Computed values

Compound, Symmetry, Theory, Result
Zr2CSe, "R3m, no. 160", DFT (r2SCAN), interband ε2 (0.5 eV) 25; interband ε2 (0.75 eV) 36; interband ε2 (1 eV) 37; interband ε2 (1.25 eV) 25; interband ε2 (1.5 eV) 18; interband ε2 (2 eV) 12
Hf3Mn2Ga4, "C2/m, no. 12", DFT (r2SCAN), plasma frequency 2.00 eV; rms Fermi velocity 2.40 ×10⁵ m/s; resistivity times mean free path 31.6 ×10⁻¹⁶ Ω m²; lowest plasma frequency 1.76 eV; highest plasma frequency 2.38 eV; resistivity times mean free path along best axis 22.8 ×10⁻¹⁶ Ω m²
ScHf2Ge2, "P4/mbm, no. 127", DFT (r2SCAN), field gradient Vzz (Sc) 0.14 ×10²¹ V/m²; field gradient's asymmetry (Sc) 0.00; quadrupole coupling size (Sc) 0.748 MHz; highest NQR line (Sc) 0.160 MHz; field gradient Vzz (Hf) 7.55 ×10²¹ V/m²; field gradient's asymmetry (Hf) 0.34
Rb2Cu3F8, C2/m, hybrid DFT (HSE06), computed band gap 4.5 eV